Simulation summary

* delafossite YCuO₂ (R3̄m): GGA-PBEsol onset of strong absorption (10 per μm) 2.844 eV, reflectance at 589 nm 18.82 %, refractive index at 589 nm 2.532, extinction coefficient at 589 nm 0.000, refractive index at 193 nm 1.787, extinction coefficient at 193 nm 0.734
* Hg₃ZnSTe₃ (R3m): PET-OMAD-S (machine-learned potential) formation energy -0.21 eV/atom